DFT results

Calculations on AuPt4IrNi26Ge30BAs (space group Pm) with r²SCAN yield a mass density of 9.32 g/cm3, an energy relative to the most stable decomposition products of 35 meV/atom, a cohesive energy per atom of 4.63 eV/atom and a density of states at the Fermi level of 0.28 per eV per atom.